A surface Hf atom (bonded to 4 F and 4 O; 2.3 Å below the adsorbate-free surface's top heavy atom) beside intact adsorbed HF on fluorinated monoclinic HfO$_{2}$(-111) surface (18.3 F/nm²) (coverage 0.76 × 10¹⁴ cm⁻²) was studied in r²SCAN on r²SCAN+rVV10 geometries (remark: the surface is metastable, as it has a lower form; a bond of the surface opens), where its ground-state partial charge on Hf from Bader analysis equals 2.75 e and its final-state partial charge on Hf from Bader analysis, including the charge of the core hole equals 2.93 e.